{"formula": "SnGe5N8", "sg": "Pm, no. 6", "xc": "r²SCAN", "mean electronic relative permittivity": 5.001, "long-wavelength refractive index (mean over directions)": 2.236}
{"formula": "Ga2AlBP4", "sg": "R3m, no. 160", "case": "-2.25% biaxial strain in the (11-20) plane, other dimensions held", "xc": "r²SCAN", "remark": "doubtful", "mean electronic relative permittivity": 8.990, "long-wavelength refractive index (mean over directions)": 2.998}
{"formula": "Li2Zn2AsP", "sg": "Cm", "case": "+1.2% uniaxial strain along [100]", "xc": "PBEsol", "remark": "doubtful", "mean electronic relative permittivity": 12.69, "long-wavelength refractive index (mean over directions)": 3.563}
{"formula": "SrCd3In6O12Te", "sg": "R3m, no. 160", "xc": "r2SCAN+D3(BJ)-ATM", "remark": "doubtful", "mean electronic relative permittivity": 3.983, "long-wavelength refractive index (mean over directions)": 1.996}
{"formula": "Sn4S6TeSe", "sg": "P3m1, no. 156", "xc": "r²SCAN", "remark": "doubtful", "mean electronic relative permittivity": 7.863, "long-wavelength refractive index (mean over directions)": 2.804}
{"formula": "Na2Ba2BiSb", "sg": "P-4m2, no. 115", "xc": "PBEsol", "remark": "doubtful", "mean electronic relative permittivity": 7.410, "long-wavelength refractive index (mean over directions)": 2.722}
{"formula": "Be2Si2P3Sb", "sg": "C2, no. 5", "xc": "N12", "remark": "doubtful", "mean electronic relative permittivity": 10.44, "long-wavelength refractive index (mean over directions)": 3.231}
{"formula": "Al4NP3", "sg": "P-4m2", "xc": "PBEsol", "remark": "doubtful", "mean electronic relative permittivity": 8.684, "long-wavelength refractive index (mean over directions)": 2.947}
{"formula": "MgIn2Se2Te2", "sg": "P1, no. 1", "xc": "PBEsol", "remark": "doubtful", "mean electronic relative permittivity": 8.232, "long-wavelength refractive index (mean over directions)": 2.869}
{"formula": "AlN", "sg": "Fm-3m", "measured": "AlN (P63mc): electronic permittivity 4.6, refractive index 2.1", "xc": "AM05", "mean electronic relative permittivity": 5.156, "long-wavelength refractive index (mean over directions)": 2.271, "birefringence (extraordinary less ordinary index)": 0.000}
{"formula": "LaY4LiS8", "sg": "I-4", "xc": "r²SCAN", "mean electronic relative permittivity": 7.057, "long-wavelength refractive index (mean over directions)": 2.656, "birefringence (extraordinary less ordinary index)": 0.011}
{"formula": "HgCd3S4", "sg": "R3m, no. 160", "xc": "r²SCAN", "remark": "doubtful", "mean electronic relative permittivity": 6.414, "long-wavelength refractive index (mean over directions)": 2.533}
{"formula": "Na3TeF", "sg": "Pm-3m, no. 221", "case": "at 2 GPa", "xc": "HLE16", "mean electronic relative permittivity": 3.236, "long-wavelength refractive index (mean over directions)": 1.799, "birefringence (extraordinary less ordinary index)": 0.000}
{"formula": "Sc2CuAgSe4", "sg": "Cm, no. 8", "case": "at 3 GPa", "xc": "PBEsol", "remark": "doubtful", "mean electronic relative permittivity": 12.51, "long-wavelength refractive index (mean over directions)": 3.537}
{"formula": "SrCaSc4O8", "sg": "F-43m, no. 216", "xc": "r²SCAN", "mean electronic relative permittivity": 3.804, "long-wavelength refractive index (mean over directions)": 1.950, "birefringence (extraordinary less ordinary index)": 0.000}
{"formula": "Li4MgZn3As4", "sg": "P-43m, no. 215", "xc": "PBEsol", "remark": "doubtful", "mean electronic relative permittivity": 11.55, "mean lattice thermal conductivity at 300 K [W/(m K)]": 4.895, "mean lattice thermal conductivity at 300 K with a single isotope of each element [W/(m K)]": 5.002, "long-wavelength refractive index (mean over directions)": 3.398}